Calculated properties

V4CuTe8 (F-43m, No. 216) by PBEsol (remark: without LO-TO splitting) → highest Γ-point phonon frequency 280 1/cm
RbIF6 (R-3m, No. 166) by PET-MAD-S 1.6 (machine-learned potential) (remark: without LO-TO splitting) → highest Γ-point phonon frequency 576 1/cm
MgAl2B6 (P6/mmm) by PET-OMAD-S (machine-learned potential) (remark: without LO-TO splitting) → highest Γ-point phonon frequency 918 1/cm
Ba2Li3Se2Te2 (I4/mmm) by PET-OMAD-S (machine-learned potential) (remark: without LO-TO splitting) → highest Γ-point phonon frequency 522 1/cm
Ti2Ni2Zn3 (C2/m) by MACE-MPA-0 (machine-learned potential) (remark: without LO-TO splitting) → highest Γ-point phonon frequency 257 1/cm
KGa6 (Pm-3m, No. 221) by HSE06 (remark: without LO-TO splitting) → highest Γ-point phonon frequency 352 1/cm
C17H10FN3O2 (P-1, No. 2), P = 1.5 GPa by rVV10 (remark: without LO-TO splitting) → highest Γ-point phonon frequency 3210 1/cm
La2Li3AlGa4 (P-4m2) by PET-OMat-S (machine-learned potential) (remark: without LO-TO splitting) → highest Γ-point phonon frequency 407 1/cm
CsSrH3 (Pm-3m) by LDA (remark: without LO-TO splitting) → highest Γ-point phonon frequency 1130 1/cm
V4N (Pm-3m, No. 221) by MACE-MPA-0 (machine-learned potential) (remark: without LO-TO splitting) → highest Γ-point phonon frequency 599 1/cm
NbIr2Co (P4/mmm, No. 123) by HSE06 (remark: without LO-TO splitting) → highest Γ-point phonon frequency 240 1/cm
CH3N3O2S (P-1, No. 2) by r2SCAN+D3(BJ) (remark: without LO-TO splitting) → highest Γ-point phonon frequency 3177 1/cm
NaAg2TlSe2 (P-3m1, No. 164) by GAM (remark: without LO-TO splitting) → highest Γ-point phonon frequency 121 1/cm
AmBr3 (americium tribromide) (P63/m, No. 176) by PBEsol (remark: without LO-TO splitting) → highest Γ-point phonon frequency 148 1/cm
In5BP4Sb2 (Cm, No. 8) by MACE-MPA-0 (machine-learned potential) (remark: without LO-TO splitting) → highest Γ-point phonon frequency 536 1/cm
TaTi3O8 (R-3) by MACE-MPA-0 (machine-learned potential) (remark: without LO-TO splitting) → highest Γ-point phonon frequency 682 1/cm
Zr3As4 (I-43d, No. 220) by PET-OMat-S (machine-learned potential) (remark: without LO-TO splitting) → highest Γ-point phonon frequency 200 1/cm
MgAl2Te4 (Ama2, No. 40) by PBEsol (remark: without LO-TO splitting) → highest Γ-point phonon frequency 341 1/cm
V4NO (I41md, No. 109) by PET-OMat-S (machine-learned potential) (remark: without LO-TO splitting) → highest Γ-point phonon frequency 612 1/cm
InB3N3P (Amm2, No. 38) by GFN1-xTB (tight binding) (remark: without LO-TO splitting) → highest Γ-point phonon frequency 1461 1/cm
GaAl7N2As6 (Pm, No. 6) by PET-OMAD-S (machine-learned potential) (remark: without LO-TO splitting) → highest Γ-point phonon frequency 635 1/cm
Cu5Ge (C2/m, No. 12) by MACE-MPA-0 (machine-learned potential) (remark: without LO-TO splitting) → highest Γ-point phonon frequency 218 1/cm
ZrSiTe (zirconium silicon telluride), sheet, uniaxial strain εxx = +2%, x ∥ shortest lattice vector by PBEsol (remark: without LO-TO splitting) → highest Γ-point phonon frequency 336 1/cm
ZrNb3Mo3Al (R3, No. 146) by MACE-MPA-0 (machine-learned potential) (remark: without LO-TO splitting) → highest Γ-point phonon frequency 250 1/cm